Calculated properties

Ga7AlSe5S3 in P3m1, +2.25% shear strain between [1-100] and [11-20] by r²SCAN+D3(BJ) → theoretical Eg^dir 1.732 eV
ordered GaP0.5As0.5 in Cm, (010) biaxial strain, ε = +1% by r²SCAN → softest optical mode frequency at q = 0 (negative if unstable) 70.95 1/cm, orientationally averaged electronic relative permittivity εr,∞ 10.52, mean long-wavelength refractive index 3.243